Calculated properties

With HSE06 on r2SCAN geometries, we obtain for an O atom (neighbours Ga at 1.84 Å (which has 4 O), Ga at 1.93 Å (5 O), In at 2.11 Å (5 O); 2.54 Å from the defect) at an O vacancy holding one H (charge +1; as H on metal; the missing O was bonded to 1 In, 1 Ga and 1 Zn; nearest metals Zn at 1.9 Å, In at 2.2 Å, Zn at 2.7 Å, Ga at 2.9 Å and In at 3.2 Å) in InGaZnO₄ in a low-density amorphous state at 5.24 g/cm³ (remark: such values missed their lab check; a learned potential made the glass) a C_Q(¹⁷O) of 3.76 MHz and a quadrupole asymmetry parameter η of 0.26.